Calculated properties

Pr23Os7Tl4 (P63mc) by DFT (r2SCAN) => crystal density 8.91 g/cm3, E_compound − E_competing phases 28 meV per atom, density of states at the Fermi level 0.93 per eV per atom
Fe5F18 (P-31m) by r2SCAN+U => crystal density 2.77 g/cm3, E_compound − E_competing phases 32 meV per atom
Y4InN3 (P63/mmc) by DFT (r2SCAN) => crystal density 5.95 g/cm3, E_compound − E_competing phases 31 meV per atom, cohesive energy 5.75 eV per atom, density of states at the Fermi level 0.23 per eV per atom
TaIr (Pmma) by DFT (r2SCAN) => crystal density 19.55 g/cm3, E_compound − E_competing phases 10 meV per atom, cohesive energy 8.18 eV per atom, density of states at the Fermi level 0.71 per eV per atom